[RPBE at r2SCAN's lattice] 4H-SiC, complex of B on the Si site and H at an interstitial site, 4H phase, 0 charge state, C_3v configuration: d(H–C) at the defect (96-atom host supercell, 1 k-point) = 1.097 angstrom, d(B–H) at the defect (96-atom host supercell, 1 k-point) = 1.544 angstrom